First-principles data

C_O in the TiN(001)/a-HfO2/TiN(001) stack (distance to the outermost electrode plane 2.3 Å, interface 1, neighbours: 2 Hf, 1 Ti, sheet density 8.6×10¹³ cm⁻²) was studied in HSE06 (remark: one site in one model; includes another atom's leaving its site), where its Bader electron transfer from the defect to the electrode equals -0.83 and its net Bader charge of the C atom equals -1.91 e.